crystal	symmetry	case	method	remark	result
scandium indium carbide ScInC	R-3m	in the ScInO lattice	r2SCAN meta-GGA	-	resistivity times mean free path, ρλ (along c) 22.19 10⁻¹⁶ Ω m²
Ta-Rh-Au compound Ta4Rh3Au5	Cm	-	r2SCAN-L	-	volume 16.7 Å³ per atom
Co3RuGeSi3	R3	-	DFT (PBEsol)	without LO-TO splitting	highest zone-center phonon 416 cm⁻¹
TaPO	P21/c	-	r2SCAN meta-GGA	-	mean distance from the P site to its 4 nearest neighbours 2.575 Å